First-principles data

Formula  Symmetry  Method  Result
Zr8CN  Fm-3m  SevenNet-l3i5 (machine-learned potential)  lowest Γ-point phonon frequency excluding acoustic modes (imaginary reported as negative) 54.56 1/cm
ordered Sr0.5Ca0.5F2  Cmmm  PBEsol  lowest Γ-point phonon frequency excluding acoustic modes (imaginary reported as negative) 43.04 1/cm; mean electronic dielectric constant ε_∞ 2.108; direction-averaged n(0) 1.452